Calculated properties

* thortveitite-type Sc2Ge2O7 in C2/m, Se substituting for Ge, 1 in 8: r2SCANh theoretical widest DOS gap near the Fermi level EF 4.801 eV, theoretical energy gap between occupied and unoccupied states 4.801 eV
* Ba3Hf2InO9 in P-3m1: LDA electronic density of states near the Fermi level (within about 0.4 eV) 0.694 states/eV per atom